Computed values

Within r2SCAN + T-matrix and Boltzmann transport, N on O's site in wurtzite ZnO (P63mc) (charge +1, 2 unpaired electrons, no free-carrier scattering, 1e20 defects/cm³) (remark: this method missed its lab check on dopants that give free carriers; the defect's scattering is probably a little low; leaves out scattering by the defect's spin or reorientation; sensitive to a small gap between the defect's levels) is found to have an average rate of phonon scattering by defects at 1.5 THz of 10 ns⁻¹, an average rate of phonon scattering by defects at 2 THz of 40 ns⁻¹, an average rate of phonon scattering by defects at 3 THz of 39 ns⁻¹ and an average rate of phonon scattering by defects at 4 THz of 29 ns⁻¹.

Within transition-state theory with Eckart tunneling on ωB97M-V//ωB97X-D3(BJ), the gas-phase silylation MoHCp(CO)3 + SiH4 → MoH(SiH3)(CO)3 + CpH (remark: not checked against measurements; a lower saddle may exist) is found to have a log10(k_∞/cm³ molecule⁻¹ s⁻¹) at 100 °C of -43.9, a log10(k_∞/cm³ molecule⁻¹ s⁻¹) at 200 °C of -37.3, a log10(k_∞/cm³ molecule⁻¹ s⁻¹) at 300 °C of -33.0 and a log10(k_∞/cm³ molecule⁻¹ s⁻¹) at 400 °C of -30.0.